crystal	system	theory	remark	⁶⁷Zn C_Q [MHz]	η (EFG)
underdense amorphous InGaZnO4 of density 4.75 g/cm³	Zn atom (neighbours O at 1.89, 1.95, 2.00 and 2.01 Å; nearest metal Zn at 2.97 Å; 3.65 Å from the defect) at an O vacancy (charge +2; the missing O was bonded to 1 In, 1 Ga and 1 Zn; nearest metals Zn at 1.7 Å, In at 2.3 Å, Ga at 2.3 Å, Ga at 3.3 Å and Zn at 3.5 Å)	DFT-r2SCAN	such values missed their lab check; a learned potential made the glass	-14.7	0.65